formula, symmetry, case, theory, phonon thermal conductivity (κph) [W m⁻¹ K⁻¹], kL (no isotope scattering) [W m⁻¹ K⁻¹], lattice contribution to the thermal conductivity with 100 nm grains [W m⁻¹ K⁻¹], thermal diffusivity of the lattice [mm²/s], CV per unit volume [MJ/(m³ K)], heat-capacity-weighted anharmonic linewidth (% of frequency)
MgAs2O4, "P4_2/mbc, tetragonal", at a temperature of 300 K, r²SCAN, 7.1, 7.2, 4.5, 3.2, 2.24, 1.6